Calculated properties

optB88-vdW predicts that neutral antisite In on the Au sublattice (In_{Au}) (5-fold site) in Al4InAu3Ca2 (P-4m2, tetragonal) (30-atom cell, μi = μi(pure element)) (remark: doubtful: it includes the strain energy of another functional's geometry) has an E_f of 1.66 eV. OFR2 predicts that a neutral Se vacancy (V_{Se}) (site 1 of 3) in Sn3TiS5Se3 (P1, triclinic) (24-atom cell, μi = μi(pure element)) (remark: doubtful: it includes the strain energy of another functional's geometry) has an E_f of 1.21 eV. DFT-PBEsol gives a neutral Au vacancy (V_{Au}) (site 2 of 4) in Au8Ca3Si3 (P-1, triclinic) (28-atom cell, μi = μi(pure element)) an E_f of 1.24 eV. DFT (r2SCAN) predicts that a neutral Nb vacancy (V_{Nb}) in NbScSi (I4/mmm, tetragonal) (30-atom cell, μi = μi(pure element)) has an E_f of 1.91 eV. DFT-PBEsol predicts that a neutral Mo vacancy (V_{Mo}) (next to 4 Al, 9 Mo and 1 Ti) in Al2Mo5Ti (R-3m, rhombohedral) (32-atom cell, μi = μi(pure element)) (remark: doubtful) has an E_f of 0.69 eV. hybrid DFT (HSE06) predicts that a neutral Hg vacancy (site 2 of 2) in MgCdHgS3 (Cm) (24-atom cell, from the pure elements) (remark: doubtful: it includes the strain energy of another functional's geometry) has an E_f of 3.86 eV. BEEF-vdW gives a neutral Mo vacancy (V_{Mo}) in Ru9MoNb2 (P4/mmm, tetragonal) (48-atom cell, μi = μi(pure element)) (remark: doubtful: it includes the strain energy of another functional's geometry) an E_f of 3.07 eV. r²SCAN+SOC gives a neutral Cu vacancy (V_{Cu}) in Al3Cu2PtZr3 (P31m, trigonal) (27-atom cell, μi = μi(pure element)) an E_f of 2.22 eV. MACE-MPA-0 (machine-learned potential) gives a neutral native Pd interstitial (Pd_{i}) in Ga2NiPd3La2 (P3m1, trigonal) (32-atom cell, μi = μi(pure element)) (remark: doubtful: a label or description may not fit the structure that was computed) an E_f of -0.52 eV. DFT-PBEsol gives neutral antisite Sb on the P sublattice (Sb_{P}) in ordered AlP0.5As0.25Sb0.25 (Amm2, orthorhombic) (48-atom cell, μi = μi(pure element)) an E_f of 0.95 eV. DFT (LDA) predicts that a neutral O vacancy (V_{O}) (next to 2 Al and 2 Zr) in ordered Al2Zr0.5Ti0.5O5 (Amm2, orthorhombic) (48-atom cell, μi = μi(pure element)) (remark: doubtful: it includes the strain energy of another functional's geometry) has an E_f of 6.97 eV. DFT (r2SCAN) gives a neutral Zr vacancy (V_{Zr}) (site 2 of 2) in SnZr4C2Se (P-6m2, hexagonal) (32-atom cell, μi = μi(pure element)) (remark: doubtful) an E_f of 4.43 eV. r²SCAN+rVV10 gives a neutral Lu vacancy (V_{Lu}) in LuTaO4 (lutetium tantalate) (P21/c, monoclinic) (48-atom cell, μi = μi(pure element)) an E_f of 15.09 eV. DFT (LDA) gives a neutral Te-on-Mo antisite (3-fold site) in Mo3VS4Te4 (Imm2) (24-atom cell, from the pure elements) (remark: doubtful: it includes the strain energy of another functional's geometry) an E_f of 4.22 eV. r²SCAN+SOC gives a neutral Ge vacancy (V_{Ge}) in ordered Sn0.125Ge0.125Si0.75 (P3m1, trigonal) (32-atom cell, μi = μi(pure element)) (remark: doubtful: it includes the strain energy of another functional's geometry) an E_f of 3.49 eV. DFT (LDA) predicts that neutral antisite Rb on the Cs sublattice (Rb_{Cs}) in ordered Cs0.5Rb0.5H (P4/mmm, tetragonal) (32-atom cell, μi = μi(pure element)) (remark: doubtful: it includes the strain energy of another functional's geometry) has an E_f of 0.27 eV.